Crystal & Symmetry & Method & Vzz(Sc) [×10²¹ V/m²] & Sc-site field-gradient asymmetry parameter & Sc quadrupolar coupling magnitude [MHz] & Highest ν_NQR(Sc) [MHz] & Vzz(Mg) [×10²¹ V/m²] & Mg-site field-gradient asymmetry parameter \\
\hline
orthorhombic Mg1 Pd5 Sc2 & Pbam & r²SCAN & -0.57 & 0.40 & 3.05 & 0.642 & 0.82 & 0.18 \\